Simulation summary

HSE06 run on Na2CuAs in Cmcm, (3 1 0) facet, outermost layer As, subsurface Na, from the bulk band edges finished: conduction band minimum below the vacuum level = 2.53 eV
r2SCAN+rVV10 with HSE06 band edges run on LaYTe3 in Cmcm, Pr on La's site, in the growth that favours it most finished: E_form (E_F at midgap) = 0.06 eV
r2SCAN with HSE06 band edges run on SrNiF6 in R-3m, yttrium-for-strontium substitution (remark: further charges may be stable) finished: number of unpaired spins in charge state +1 = 0.00, number of unpaired spins in charge state 0 = 1
r²SCAN run on Y3HfRh4 in P4/mmm, (0 0 1) facet, outermost layer half a layer of Y, subsurface Rh finished: specific surface energy = 1.69 J/m²
r²SCAN run on beta-gallium(III) oxide, hydrogen–magnesium complex (H_i–Mg_Ga) finished: transition level ε(1+/0) measured from the VBM = -0.08 eV
r²SCAN run on YIrO4 in P21/c, (10-1) surface, ending in 2 O over O finished: tensile surface stress τ averaged over in-plane directions = 0.7 N/m
r2SCAN+rVV10 run on SnGeO3 in P21/c, (1 0 0) facet, outermost layer O, subsurface Ge, from the bulk band edges finished: conduction band minimum below the vacuum level = 3.88 eV
r²SCAN run on Zr0.5Y0.5Si in Cmcm, random-alloy phase finished: heat of formation = -0.89 eV/atom
r2SCAN with HSE06 band edges run on HP2-silicon disulfide, sulfur-on-silicon antisite defect, on the 4e position, fractional coordinates 0.2, 0.13, 0.66 finished: emission bandwidth at 300 K for hole capture by a center of charge -1 = 0.55 eV
r²SCAN run on BaP8 in P-1, (0 0 1) facet, outermost layer P, subsurface P and BaP finished: tensile surface stress τ averaged over in-plane directions = 0.8 N/m
r²SCAN run on SrMg2N2 in P-3m1, (10-10) surface, ending in half a plane of Sr over MgN, from the bulk band edges finished: conduction band minimum below the vacuum level = -0.22 eV
r²SCAN run on BaCoS2 in P-1 finished: magnetization M = 0.00 Bohr magnetons per atom